Crystal; System; Functional; Remark; Lower limit of log10(uptake rate on TiSi2(001) / uptake rate on HfO2) at 150 °C; Lower limit of log10(uptake rate on TiSi2(001) / uptake rate on HfO2) at 250 °C; log10(r_TiSi2(001)/r_HfO2) upper bound (150 °C); log10(r_TiSi2(001)/r_HfO2) upper bound (250 °C)
bare C54-TiSi2(001) versus amorphous HfO2 with 6.7 OH per nm²; "initial uptake of tetrakis(dimethylamido)hafnium after the inhibitor butylphosphonic acid (100 Pa; a layer with a one-molecule gap in each cell wherever it stays), precursor at 10 Pa"; transition-state theory on rev-vdW-DF2//r2SCAN+rVV10 (no better than guessing on published processes); "this method missed its lab check on sticking probabilities; first steps on ideal surfaces, not a film's selectivity; one patch of a glass that a learned potential made; the limits are for a further step that takes 1 s or no time; the slab has a lower form; this approach missed its lab check on selectivity; uptake on HfO2 may be too high; uptake on TiSi2(001) is rough"; -8.5; -8.9; -5.6; -4.7